DFT results

scalar-relativistic MP2 run on isolated neutral Sb–Os atom pair, lowest-energy state found, with respect to the isolated atoms (remark: not checked against measurements; lacks spin-orbit coupling, which matters here) finished: interatomic potential at 1.8 Å = 5.320 eV, interatomic potential at 2 Å = -0.758 eV, interatomic potential at 2.2 Å = -2.682 eV